Computed values

| Formula | Symmetry | Case | Method | Remark | Result |
|---|---|---|---|---|---|
| Zn4TeSe3 | P-43m | - | PET-MAD-S 1.6 (machine-learned potential) | - | arithmetic mean of the Voigt and Reuss shear moduli 28.47 GPa; Hill Young's modulus EH 73.02 GPa; highest Γ-point phonon frequency of the simulation cell 203.4 1/cm; energy relative to the composition-weighted average of ZnTe and ZnSe in their F-43m forms 17.57 meV/atom; νH 0.282; longitudinal sound velocity vl (polycrystalline) 4.177 km s⁻¹ |
| Mg2H2O3 | P-3m1 | -3% uniaxial strain along [11-20] | PET-OMAD-S+D3(BJ) (machine-learned potential) | without LO-TO splitting | ω_max(Γ) 3747 1/cm |
| Mg2Zn2SeTe3 | P-4m2 | +1.5% shear strain between [100] and [001] | DFT (LDA) | - | E_strained − E_unstrained 0.333 meV/atom; shear stress component 0.260 GPa |
| La2GeSi | Pmc2_1 | - | r2SCAN+SOC | - | electronic density of states near the Fermi level (within about 0.2 eV) 0.797 states/eV per atom |
| In5P3Sb2 | R3m | - | DFT-r2SCAN | - | formation energy per atom -0.3 eV/atom |
| Mn3FeNi2 | P4/mmm | - | DFT-HSE06 | doubtful: it relaxed to a cell whose proportions differ from the given one's by over 8% | V/N 14 Å3/atom |
| Au3Al | Imm2 | - | DFT-PBEsol | doubtful | ⟨d⟩ from the Au site to its 12 NNs 2.896 Å |
| BaPb2I6 | R-3m | - | r2SCAN+rVV10 | - | V/N 45 Å3/atom |